Computed values

r²SCAN + spin-orbit coupling gives Ge7Si25 (No. 1) (remark: The undoped crystal's own electrons and holes change the coefficient by 10 μV/K or more up to 10¹⁹ per cm³ at 900 K, and the second set's often at heavier doping and lower temperature too. Those values hang on the gap, and on giving electrons and holes the same relaxation time. r2SCAN usually makes a gap too narrow. HSE06 gives these bands a gap of 1.04 eV) an intrinsic σ/τ along the most conductive axis at room temperature of 3.9e-06 ×10¹⁸ per Ω m s and an electrical conductivity divided by relaxation time (undoped, second-best conducting axis, 300 K) of 3.9e-06 ×10¹⁸ per Ω m s.
r²SCAN+rVV10 gives In3CuP2Te2 (No. 115) a root-mean-square displacement of copper along the c axis at 298 K of 0.141 Å, an rms displacement of Cu perpendicular to c at 298 K of 0.132 Å, a root-mean-square displacement of indium along the c axis at 298 K of 0.112 Å, an rms displacement of In perpendicular to c at 298 K of 0.110 Å, a root-mean-square displacement of phosphorus along the c axis at 298 K of 0.109 Å and an rms displacement of P perpendicular to c at 298 K of 0.102 Å.
r²SCAN+rVV10 shifted to the HSE06 gap gives TcAgO4F (No. 2) a n(589 nm) at 28° from the a axis of 2.68, a real part of the refractive index at 589 nm with the electric field 39° off the b axis of 3.62 and a refractive index at 37° from [001] at a wavelength of 589 nm of 4.56.
r²SCAN gives recoil-free γ-ray resonance absorption by iridium-193 in Ga3IrRu2Zr3 (No. 189) a Mössbauer quadrupole splitting of iridium of 5.45 mm/s, a main component Vzz of the EFG tensor at Ir of 35.3 ×10²¹ V/m² and a (Vxx − Vyy)/Vzz at the Ir site of 0.00.
r²SCAN gives GaIn2Ir (No. 141) a main component Vzz of the EFG tensor at Ir of -7.78 ×10²¹ V/m², a (Vxx − Vyy)/Vzz at the Ir site of 0.00, a magnitude of the Ir quadrupole coupling constant of 153 MHz and a highest Ir NQR frequency of 76.7 MHz.
r²SCAN+U shifted to the HSE06 gap predicts that Fe2O2F5 (No. 74) has a direct optical absorption coefficient α at λ = 589 nm of 11 per μm.
r²SCAN gives LaRuSbO6 (P312) a hole eff. mass (ab plane) of 6.5 m0.
r²SCAN predicts that NbCa5N4F2 (No. 38) has a conduction-band density-of-states effective mass of 0.96 m0, a conduction band effective density of states Nc at room temperature of 2.4e+19 per cm³, an energy separation to the next conduction band of the same spin of 0.48 eV, a hole mass of 1.7 m0, a density of states effective mass of holes of 1.6 m0 and an effective DOS Nv (T = 300 K) of 5.2e+19 per cm³.
r²SCAN gives GaAu2Mg5 (No. 55) a main component Vzz of the EFG tensor at Au of -5.88 ×10²¹ V/m², a (Vxx − Vyy)/Vzz at the Au site of 0.79, a magnitude of the Au quadrupole coupling constant of 77.8 MHz and a highest Au NQR frequency of 42.7 MHz.
r²SCAN gives recoil-free γ-ray resonance absorption by gold-197 in AuTi2ZrO (No. 123) a (Vxx − Vyy)/Vzz at the Au site of 0.00.
r²SCAN predicts that BiIn2Y5 (No. 140) has a spin-wave stiffness coefficient of 1040 meV Å² and an exchange stiffness of 3.8 pJ/m.
r²SCAN predicts that Sn2AuNiBa (No. 129) has a main component Vzz of the EFG tensor at Au of -3.50 ×10²¹ V/m², a (Vxx − Vyy)/Vzz at the Au site of 0.00, a magnitude of the Au quadrupole coupling constant of 46.3 MHz and a highest Au NQR frequency of 23.2 MHz.
r²SCAN predicts that Ta6PbCsCl18 (No. 163) has an energy above the convex hull of 0.0 meV/atom, a cohesive energy per atom of 4.48 eV/atom, a density ρ of 5.16 g/cm3 and a spin-orbit-corrected formation energy per atom of -1.593 eV/atom.
r²SCAN+rVV10 predicts that HfHg3Se2Cl6 (No. 164) has a main component Vzz of the EFG tensor at Hg of -55.6 ×10²¹ V/m², a (Vxx − Vyy)/Vzz at the Hg site of 0.08, a magnitude of the Hg quadrupole coupling constant of 521 MHz, a highest Hg NQR frequency of 261 MHz and a main component Vzz of the EFG tensor at Hf of 2.17 ×10²¹ V/m².
r²SCAN predicts that PtRh2Ti3 (No. 65) has a main component Vzz of the EFG tensor at Pt of 6.10 ×10²¹ V/m² and a (Vxx − Vyy)/Vzz at the Pt site of 0.08.
r²SCAN+rVV10 predicts that KHg2Cl5 (Cmcm) has a main component Vzz of the EFG tensor at Hg of 6.72 ×10²¹ V/m² and a (Vxx − Vyy)/Vzz at the Hg site of 0.72.
r²SCAN+U predicts that Cr2Al3Y3O12 (No. 230) (T = 600 K) has a 50% thermal conductivity accumulation frequency of 61 cm⁻¹ and a 90% thermal conductivity accumulation frequency of 185 cm⁻¹.
r²SCAN predicts that Al3PtMg (No. 11) has a main component Vzz of the EFG tensor at Pt of -15.8 ×10²¹ V/m² and a (Vxx − Vyy)/Vzz at the Pt site of 0.25.
r²SCAN predicts that Pt2FeMn (No. 65) has a (Vxx − Vyy)/Vzz at the Fe site of 0.13.
r²SCAN predicts that CaRuIrAs2 (I-4m2) has a magnitude of the Ru quadrupole coupling constant of 8.86 MHz, a highest Ru NQR frequency of 2.66 MHz, a main component Vzz of the EFG tensor at Ir of 10.8 ×10²¹ V/m², a (Vxx − Vyy)/Vzz at the Ir site of 0.00, a magnitude of the Ir quadrupole coupling constant of 212 MHz and a highest Ir NQR frequency of 106 MHz.
r²SCAN predicts that the 197Au Mössbauer spectrum of AcMg2Au (Cmcm) has a Mössbauer quadrupole splitting of gold of 2.85 mm/s, a main component Vzz of the EFG tensor at Au of 26.8 ×10²¹ V/m² and a (Vxx − Vyy)/Vzz at the Au site of 0.18.
r²SCAN predicts that MgS2O7 (No. 2) (T = 300 K) has a κL ∥ a (within one 100 nm grain) of 3.1 W/m-K, a b-axis κph within one 100 nm crystallite of 2.3 W/m-K and a c-axis lattice thermal conductivity of a single 100 nm grain of 1.9 W/m-K.
r²SCAN predicts that Ti5Nb2Au (I4/mmm) has a magnitude of the Au quadrupole coupling constant of 2.59 MHz and a highest Au NQR frequency of 1.30 MHz.
r²SCAN+rVV10 predicts that recoil-free γ-ray resonance absorption by gold-197 in AuYBaTe3 (No. 63) has a Mössbauer quadrupole splitting of gold of 0.55 mm/s, a main component Vzz of the EFG tensor at Au of 4.64 ×10²¹ V/m² and a (Vxx − Vyy)/Vzz at the Au site of 0.88.